Computed values

KBaHfNbO6 (F-43m) was studied in r²SCAN, where its rigidity modulus equals 113 GPa and its Young's modulus equals 281 GPa. Within GGA-PBEsol, Ta₃W₈N₁₈ (Amm2, No. 38) is found to have a rigidity modulus of 185 GPa and a Young's modulus of 454 GPa. Ta5Te4 (I4/m) was studied in GGA-PBEsol, where its rigidity modulus equals 41 GPa and its Young's modulus equals 109 GPa. CsY₄Bi₃Te₂ (R3̄m, No. 166) was studied in r2SCAN+rVV10, where its rigidity modulus equals 27 GPa and its Young's modulus equals 67 GPa. Zr3C2O2 (R-3m) was studied in r²SCAN, where its rigidity modulus equals 127 GPa and its Young's modulus equals 320 GPa. Within r²SCAN, CoMnO₂ (R3̄m, No. 166) is found to have a rigidity modulus of 66 GPa and a Young's modulus of 177 GPa. HfNb₃Se₂ (Cm, No. 8) was studied in r2SCAN+rVV10, where its rigidity modulus equals 51 GPa and its Young's modulus equals 130 GPa. Sc₄Hf₃O₁₂ (P1̄, No. 2) was studied in GGA-PBEsol, where its rigidity modulus equals 78 GPa and its Young's modulus equals 206 GPa. Al5SnAs3Te (Cm) was studied in r²SCAN, where its rigidity modulus equals 36 GPa and its Young's modulus equals 89 GPa. Within r²SCAN, CaNiRuB₂ (I4̄m2, No. 119) is found to have a rigidity modulus of 72 GPa and a Young's modulus of 173 GPa. TlBi₄V₅W₄O₃₂ (P1, No. 1) was studied in r2SCAN+rVV10, where its rigidity modulus equals 47 GPa and its Young's modulus equals 117 GPa. ordered Hf₀.₅Zr₁.₅O₃ (Cmm2, No. 35) was studied in r²SCAN, where its rigidity modulus equals 129 GPa and its Young's modulus equals 331 GPa.